Calculated properties

zinc indium aluminum oxide (Zn3InAlO6) (R3m), neutral missing O atom (site 3 of 6), 33-atom cell, chemical potentials of the pure elements / LDA (remark: doubtful: it includes the strain energy of another functional's geometry) / formation energy 5.50 eV
NaHF2 (I4/mcm), neutral native H interstitial, supercell size: 32 atoms / TPSS / calculated widest gap near the Fermi level 7.196 eV / calculated gap between filled and empty levels 0.000 eV
ordered BiSbSe1.5Te1.5 (Cm), neutral missing Se atom (site 2 of 3), 30-atom cell, chemical potentials of the pure elements / r2SCAN+D3(BJ) / formation energy 2.19 eV
PtCu3 (Pm-3m) / PBE / lattice constant a 3.728 Å / density 12.36 g/cm³ / mean distance to the nearest neighbour 2.636 Å / shortest distance between two atoms 2.636 Å; vs experimental value: a = 3.682 Å (ordered Cu3Au type)
PdNiAgIn2 (P3m1), (11-20) surface, 6.5 Å film / PW91 / calculated band gap 0.00 eV
ordered CuIn0.5Al0.5O2 (R-3m), (11-20) surface, 7.7 Å thick / r²SCAN (remark: doubtful: it includes the strain energy of another functional's geometry) / surface energy 0.91 J/m²
niobium vanadium oxide (NbVO5) (Cm), substitutional Hf impurity at the Nb site, 1 out of 4 / PBEsol (remark: doubtful) / substitution energy 0.28 eV
tungsten vanadium oxide (WVO4) (Cmmm), (100) surface, 6.6 Å thick / r²SCAN (remark: not the ground state; doubtful: it includes the strain energy of another functional's geometry) / surface energy 1.05 J/m²
Au-Tl compound AuTl2 (I4/mcm), (101) surface, 4.4 Å thick / PBEsol / density of states within about 0.2 eV of the Fermi level 0.476 states/eV per atom
scandium aluminum oxide (ScAlO3) (R3c) / PBE (remark: doubtful) / electron effective mass 2.83 electron masses
Co-Fe compound CoFe (Pm-3m), (110) surface, 7.9 Å thick / PBEsol / mean distance to the nearest neighbour 2.377 Å / distance between the film's outermost nuclei 5.991 Å / shortest distance between two atoms 2.330 Å
Si3GeSn2 (P3m1), (11-20) surface, 4.1 Å film, hydrogen-capped / PBE+D3 / calculated band gap 2.03 eV
C11b WSi2, (001) surface, 7.8 Å thick / rev-vdW-DF2 (remark: doubtful: it includes the strain energy of another functional's geometry) / surface energy 2.66 J/m²
barium strontium titanium oxide (Ba2SrTi3O9) (Pmm2), neutral missing Ti atom (site 2 of 2), supercell size: 30 atoms / LDA (remark: doubtful: the moment doesn't fit the electron count, so bands are partly filled on this k-mesh) / net spin moment of the cell 3.826 μB / largest spin moment on one atom 0.565 μB
rhenium nitride (Re2N) (P6_3/mmc), (10-10) surface, 5.0 Å thick / revPBE (remark: doubtful: it includes the strain energy of another functional's geometry) / surface energy 1.72 J/m²
SnGeTe2 (R3m), (11-20) surface, 10.7 Å film / PBE / electron affinity 3.89 eV
beta-Si3N4 (P63/m) / LAK / calculated band gap 5.34 eV; vs experimental value: Si3N4 (amorphous): band gap = 5.0 eV (approximate value)
titanium tungsten rhenium sulfide (TiW2ReS8) (Pmm2) / r2SCAN+D3(BJ) / formation energy -0.95 eV per atom
yttrium chloride (YCl) (R-3m), freestanding sheet, 2L / LDA / density of states at the Fermi level 1.943 states/eV per atom
WO2, (100) film, about 10 Å thick / PBEsol / work function 5.97 eV
monoclinic HfO2, (001) surface, 13.2 Å thick / PBE / ionization energy 7.04 eV
zincblende CdS (F-43m), (110) surface, 8.4 Å thick / PW91 / ionization energy 6.06 eV; vs experimental value: CdS (phase not stated): ionisation energy = 6.7 eV (single crystal, (110) face, 1x1 surface)
CdSiCTe (P3m1) / PBEsol / lattice constant a 3.846 Å / lattice constant c 6.745 Å / density 5.383 g/cm³ / mean distance to the nearest neighbour 2.111 Å / shortest distance between two atoms 1.755 Å
BaPbSSe (R3m) / PBE / lattice constant a 4.502 Å / lattice constant c 21.87 Å